DFT results

formula & system & method & remark & result \\
\hline
reaction Mo(PhEt)2* → Mo(PhEt)* + PhEt* on Mo(110) precovered with 0.6 PhEt per nm² & 1.75 nm² cell, PhEt: ethylbenzene & rev-vdW-DF2 & this method missed its lab check on clean surfaces' barriers; the path may rise further; any barrier to entering the layer is left out; only an estimate, as no saddle converged & energy of the activated complex relative to the reactant in the gas phase -1.09 eV \\
elementary step SiH(CH$_{3}$)$_{3}$* → SiH(CH$_{3}$)$_{2}$* + CH$_{3}$* on Ru(0001) in the presence of 5.9 preadsorbed CH$_{3}$ per nm² & surface cell area 1.02 nm² & RPBE//rev-vdW-DF2 & any barrier to entering the layer is left out; only an estimate, as no saddle converged & energy of the activated complex relative to the reactant in the gas phase 1.76 eV \\
breakup of surface-bound IrCl(CO)$_{3}$ into adsorbed IrCl(CO)$_{2}$ and CO fragments on the (111) face of iridium already carrying 5.8 CH$_{3}$ per square nanometer & surface cell area 1.03 nm² & RPBE//rev-vdW-DF2 & the saddle has no imaginary mode on a rigid slab; the layer rearranges into a higher form than its reference, and a lower one may exist & energy of the activated complex relative to the reactant in the gas phase 0.64 eV; change in apparent activation energy relative to the clean surface, both measured from the gas phase 2.18 eV \\